{"formula": "ordered Sn0.25Si0.25Ge0.5", "sg": "R3m", "xc": "r2SCAN+rVV10", "remark": "doubtful: it includes the strain energy of another functional's geometry", "formation energy from the elements [eV atom⁻¹]": 0.1}
{"formula": "Ta4O5S5", "sg": "P-1", "xc": "DFT (PBEsol)", "formation energy from the elements [eV atom⁻¹]": -1.6}
{"formula": "NaAgCl2", "sg": "P-3m1", "xc": "PW91", "remark": "doubtful: it includes the strain energy of another functional's geometry", "formation energy from the elements [eV atom⁻¹]": -1.2}
{"formula": "TaW3Se6Te2", "sg": "Pm", "xc": "PBE+D3(BJ)", "formation energy from the elements [eV atom⁻¹]": -0.5}
{"formula": "TiAlN2", "sg": "P4/mmm", "xc": "MACE-MPA-0 (machine-learned potential)", "formation energy from the elements [eV atom⁻¹]": -1.3}
{"formula": "In2GaAlSb4", "sg": "P-4m2", "xc": "DFT (PBEsol)", "formation energy from the elements [eV atom⁻¹]": -0.1}
{"formula": "BeCdZnSe3", "sg": "P3m1", "xc": "AM05", "remark": "doubtful: it includes the strain energy of another functional's geometry", "formation energy from the elements [eV atom⁻¹]": -0.6}
{"formula": "Pb6Cd2S3Se5", "sg": "Pm", "xc": "DFT-LDA", "remark": "doubtful: it includes the strain energy of another functional's geometry", "formation energy from the elements [eV atom⁻¹]": -0.5}
{"formula": "LaPb2TaO6", "sg": "Amm2", "xc": "r2SCAN+rVV10", "formation energy from the elements [eV atom⁻¹]": -2.5}
{"formula": "KLiTaNbO6", "sg": "R3", "xc": "revTPSS", "remark": "doubtful: it includes the strain energy of another functional's geometry", "formation energy from the elements [eV atom⁻¹]": -2.5}
{"formula": "RuIr4Co3", "sg": "P2", "xc": "PET-OMat-S (machine-learned potential)", "formation energy from the elements [eV atom⁻¹]": 0.1}
{"formula": "NbSi5C3Ge3", "sg": "P3m1", "xc": "DFT-LDA", "remark": "doubtful: it includes the strain energy of another functional's geometry", "formation energy from the elements [eV atom⁻¹]": 0.4}
{"formula": "Ga2PSb", "sg": "R-3m", "xc": "DFT (PBEsol)", "formation energy from the elements [eV atom⁻¹]": 0.0}
{"formula": "ordered Sr0.5Ca0.5", "sg": "Pmma", "xc": "PET-OMat-S (machine-learned potential)", "formation energy from the elements [eV atom⁻¹]": 0.0}
{"formula": "SnGeSc2Te5", "sg": "R3m", "xc": "optB88-vdW", "formation energy from the elements [eV atom⁻¹]": -0.8}
{"formula": "TiV2Si6", "sg": "C222", "xc": "DFT-LDA", "formation energy from the elements [eV atom⁻¹]": -0.6}